How well do first-principles methods describe U2Pt2In (P4/mbm)?

Band gap
- calculated, r2SCAN: 0.00 eV
- measured: 0 eV (U3Si2 type, a metal, no gap)